First-principles data

Formula, Space group, Case, Functional, Remark, log10 of the iodine solubility (atoms per host atom) at 100 °C, log10 of the iodine solubility (atoms per host atom) at 400 °C, log10 of the iodine solubility (atoms per host atom) at 800 °C
NiAl, "Pm-3m, #221", "I interstitial (I_i), I on the Al site with the host atom pushed off it, p(I2) = 1 bar, assuming no compound formation", PBEsol on rescaled r2SCAN geometries, "not checked against measurements; the lowest interstitial has a host atom off its site, which may take a high barrier to reach; the small cell strains the interstitial, raising its energy", -123.1, -69.6, -44.7